DFT results

At the r2SCAN+rVV10 level, the reaction Zr* + F* + CH3COOH(g) → Zr(CH3COO)* + HF(g) at the added Zr atom (originally bonded to 6 F) on β-ZrF4(100) with one extra ZrF4 unit (lateral cell area of 1.54 nm²) (remark: not checked against measurements) shows an energy of reaction for ligand uptake of -0.61 eV.

At the ωB97M-V//r2SCAN+rVV10 level, the reaction HfCl* + F* + HCl(g) → HfCl2* + HF(g) at a top Hf atom (originally bonded to 6 F) on HfF4(-111) (lateral cell area of 1.78 nm²) (remark: not checked against measurements) shows an energy of reaction for ligand uptake of 0.21 eV.

At the r2SCAN+rVV10 level, the reaction Y* + F* + SiBr4(g) → YBr* + SiFBr3(g) at a top Y atom (originally bonded to 8 F) on YF3(010) (1.66 nm² cell) (remark: not checked against measurements) shows an energy of reaction for ligand uptake of -0.48 eV.

At the r2SCAN+rVV10 level, the reaction Ni(PEt3)* + PEt3(g) → Ni(PEt3)2* at the added Ni atom (originally bonded to 4 Cl) on (10-14) surface of NiCl2 with one extra NiCl2 unit (lateral cell area of 1.44 nm²) (remark: not checked against measurements; another spin state is close in energy) shows an energy of reaction for ligand uptake of -1.41 eV.

At the RPBE//r2SCAN+rVV10 level, the reaction Ga(SCH3)2* + F* + CH3SH(g) → Ga(SCH3)3* + HF(g) at a top Ga atom (originally bonded to 5 F) on GaF3(01-12), fivefold site (lateral cell area of 2.01 nm²) (remark: not checked against measurements; a state may be metastable) shows an energy of reaction for ligand uptake of 0.34 eV.

According to r2SCAN+rVV10, the reaction Sc* + F* + CH3COOH(g) → Sc(CH3COO)* + HF(g) at a top Sc atom (originally bonded to 5 F) on ScF3(100) at its fivefold site (1.62 nm² cell) (remark: not checked against measurements; includes a rearrangement of the surface) has an energy of reaction for ligand uptake of -0.83 eV.

At the HSE06-D3(BJ)//r2SCAN+rVV10 level, the reaction NiBr* + F* + HBr(g) → NiBr2* + HF(g) at a top Ni atom (originally bonded to 5 F) on NiF2(110) (lateral cell area of 1.20 nm²) (remark: not checked against measurements; a state may be metastable) shows an energy of reaction for ligand uptake of -0.58 eV.

At the RPBE//r2SCAN+rVV10 level, the reaction Hf* + F* + Sn(acac)2(g) → Hf(acac)* + SnF(acac)(g) at a top Hf atom (originally bonded to 6 F) on HfF4(-111) (lateral cell area of 1.78 nm²) (remark: not checked against measurements) shows an energy of reaction for ligand uptake of -0.44 eV.

According to rev-vdW-DF2//r2SCAN+rVV10, the reaction Ca* + F* + HNMe2(g) → Ca(NMe2)* + HF(g) at a top Ca atom (originally bonded to 7 F) on CaF2(111) (lateral cell area of 1.52 nm²) (remark: not checked against measurements) has an energy of reaction for ligand uptake of 2.19 eV.

At the RPBE//r2SCAN+rVV10 level, the reaction Ga(NMe2)2* + F* + HNMe2(g) → Ga(NMe2)3* + HF(g) at a top Ga atom (originally bonded to 3 N and 3 F) on GaN(0001) with three F for every four top Ga atoms (lateral cell area of 1.40 nm²) (remark: not checked against measurements; a state may be metastable; includes a rearrangement of the surface; the polar slab has an unscreened field) shows an energy of reaction for ligand uptake of 2.46 eV.

According to r2SCAN+rVV10, the reaction La* + Cl* + HBr(g) → LaBr* + HCl(g) at a top La atom (originally bonded to 8 Cl) on LaCl3(10-10) (lateral cell area of 1.96 nm²) (remark: not checked against measurements) has an energy of reaction for ligand uptake of -0.09 eV.

At the RPBE//r2SCAN+rVV10 level, the reaction Fe* + F* + SiCl4(g) → FeCl* + SiFCl3(g) at a top Fe atom (originally bonded to 5 F) on FeF3(01-12) at its fivefold site (1.33 nm² cell) (remark: not checked against measurements; a state may be metastable) shows an energy of reaction for ligand uptake of -0.23 eV.